Computed values

formula, space group, functional, E above hull [meV/atom], cohesive energy [eV per atom], mass density [g/cm^3]
Ba2ScHO3, P4/nmm, DFT (r2SCAN), 0.0, 5.52, 5.13